DFT-LDA predicts that the perovskite phase of SrHfO3 (epitaxial (001) film, in-plane biaxial strain of +3%, orthorhombic Pnma, pseudocubic a ≤ b, monodomain, 0 K, strain held fixed) (remark: not checked against measurements) has a lowest principal static permittivity of 25.5, a middle principal static permittivity of 38.3 and a highest principal static permittivity of 63.0.
GGA-PBEsol predicts that a periodically repeated stack of (001)-oriented TiO2 and SiO2 layers on a common anatase lattice (2 and 2 cation planes in turn, stress-free, space group P21/m, the ideal anatase cell's axes a ≤ b, single domain at 0 K and fixed strain) (remark: the same calculation in r2SCAN+rVV10 missed its lab check) has a lowest principal static permittivity of 10.5, a middle principal static permittivity of 15.8 and a highest principal static permittivity of 17.2.
DFT-LDA gives Y-substituted rutile TiO2 (8-f.u. supercell, 2 Y_Ti, 1 oxygen vacancy) (lowest-energy config. found, (110) film strained to match MoO2, s.g. C2, ideal rutile axes a ≤ b, monodomain, 0 K, const. strain) (remark: the same calculation in r2SCAN+rVV10 missed its lab check; the rutile cell is partly reconstructed; functionals give different space groups; for one orientation of the dopants; undoped rutile TiO2 comes out much too soft) a lowest principal static permittivity of 10.1, a middle principal static permittivity of 24.3 and a highest principal static permittivity of 73.4.
GGA-PBEsol gives rutile TiO2 ((111) film clamped to the lattice of MoO2, space group C2/c, the ideal rutile cell's axes a ≤ b, single domain at 0 K and fixed strain) (remark: the same calculation in r2SCAN+rVV10 missed its lab check; undoped rutile TiO2 comes out much too soft) a lowest principal static permittivity of 52.0, a middle principal static permittivity of 105 and a highest principal static permittivity of 178.
r²SCAN+rVV10 with PBEsol's Born charges and ε∞ gives the perovskite phase of NaTaO3 ((001) film at -3% biaxial strain, space group Pna21, pseudocubic axes a ≤ b, single domain at 0 K and fixed strain) (remark: this method missed its lab check; the cell is polar, so this may be a frozen ferroelectric's response; the soft mode is very sensitive to the pseudopotentials) a lowest principal static permittivity of 48.0, a middle principal static permittivity of 51.1 and a highest principal static permittivity of 171.
DFT-LDA predicts that rutile TiO2 codoped with 1 Dy_Ti and 1 Ta_Ti per 8 f.u. (most stable configuration found, fully relaxed cell, monoclinic Cm, parent rutile axes with a ≤ b, monodomain, constant strain, T = 0 K) (remark: the same calculation in r2SCAN+rVV10 missed its lab check; the cell is polar, so this may be a frozen ferroelectric's response; its symmetry isn't settled; undoped rutile TiO2 comes out much too soft) has a lowest principal static permittivity of 85.3, a middle principal static permittivity of 106 and a lower bound on the highest principal static permittivity of 130.
r²SCAN+rVV10 with PBEsol's Born charges and ε∞ predicts that SrTiO3 (perovskite, 4 f.u. cell, 1 Zr in place of Ti) (P1 film in (001) orientation, epitaxial strain η = +1%, pseudocubic axes chosen so that a ≤ b, one domain, lattice vectors held fixed, T = 0 K) (remark: this method missed its lab check; for one orientation of the dopants; the cell is polar, so this may be a frozen ferroelectric's response; omits the quantum motion that keeps real SrTiO3 non-polar) has a lowest principal static permittivity of 51.9, a middle principal static permittivity of 58.6 and a highest principal static permittivity of 74.2.
DFT-LDA gives SrTiO3 (perovskite, 8 f.u. cell, 6 Ba in place of Sr) (one quasi-random cell, stress-free, space group Cm, pseudocubic axes a ≤ b ≤ c, single domain at 0 K and fixed strain) (remark: the same calculation in r2SCAN+rVV10 missed its lab check; functionals disagree over twofold along one direction; the cell is polar, so this may be a frozen ferroelectric's response; omits the quantum motion that keeps real SrTiO3 non-polar) a lowest principal static permittivity of 81.1, a middle principal static permittivity of 152 and a highest principal static permittivity of 218.
DFT-LDA gives SrTiO3 (perovskite, 8 f.u. cell, 4 Ba in place of Sr) (one quasi-random cell, stress-free, space group Cc, pseudocubic axes a ≤ b ≤ c, single domain at 0 K and fixed strain) (remark: the same calculation in r2SCAN+rVV10 missed its lab check; functionals disagree over twofold along one direction; the cell is polar, so this may be a frozen ferroelectric's response; omits the quantum motion that keeps real SrTiO3 non-polar) a lowest principal static permittivity of 134, a middle principal static permittivity of 337 and a highest principal static permittivity of 426.
GGA-PBEsol predicts that Be-substituted rocksalt MgO (5 Be_Mg per 16-f.u. cell) (0 K clamped monodomain response, lowest-energy atomic arrangement found, zero-stress geometry in P1, axes apc ≤ bpc ≤ cpc) (remark: the same calculation in r2SCAN+rVV10 missed its lab check; the rock-salt cell is probably only metastable; r2SCAN+rVV10 misses the rise in permittivity seen in real (Be,Mg)O films) has a lowest principal static permittivity of 8.76, a middle principal static permittivity of 9.10 and a highest principal static permittivity of 12.6.
GGA-PBEsol predicts that the layered Ruddlesden-Popper perovskite Ba2TiO4 (stress-free, space group Cmcm, the ideal Ruddlesden-Popper cell's axes a ≤ b, single domain at 0 K and fixed strain) (remark: the same calculation in r2SCAN+rVV10 missed its lab check; functionals disagree over twofold along one direction; functionals give different space groups) has a lowest principal static permittivity of 21.0, a middle principal static permittivity of 105 and a highest principal static permittivity of 171.
r²SCAN+rVV10 with PBEsol's Born charges and ε∞ predicts that Ga-substituted rutile TiO2 (8-f.u. supercell, 2 Ga_Ti, 1 oxygen vacancy) (most stable of the configurations considered, sp. gr. P1, a ≤ b (ideal rutile axes), single domain at 0 K, cell fixed at its stress-free shape and volume) (remark: this method missed its lab check; a very soft mode makes the permittivity uncertain along one axis; functionals disagree on whether it's polar; the cell is polar, so this may be a frozen ferroelectric's response; undoped rutile TiO2 comes out much too soft) has a lowest principal static permittivity of 52.3, a middle principal static permittivity of 87.1 and a highest principal static permittivity of 377.